Within r²SCAN+rVV10, the reaction Ge-Ge + HF → Ge-F + H-Ge of one molecule with one Ge-Ge bond in amorphous GeSe (at one 2.5 Å bond picked as typical, with the attacked Ge bonded to 2 Se and 2 Ge, and the leaving Ge to 2 Se and 2 Ge at angles of 92°, 99° and 144° to the bond, at the transition state) (remark: a learned potential made the glass) is found to have a Bader charge of the attacked Ge of 0.83 e, a Bader charge of the leaving Ge of 0.46 e, a Bader charge of the molecule's F of -0.74 e and a Bader charge of the transferred H of 0.40 e.
The reaction Ge-Se + H2S → Ge-SH + H-Se of one molecule with one Ge-Se bond in a-GeSe₂ (molecule-free starting geometry, one bond chosen for a low-lying saddle point: length 2.4 Å, target Ge attached to 4 Se, departing Se attached to 2 Ge at 81° relative to the bond) was studied in r²SCAN+rVV10 (remark: a learned potential made the glass), where its Bader charge of the attacked Ge equals 1.00 e and its Bader charge of the leaving Se equals -0.53 e.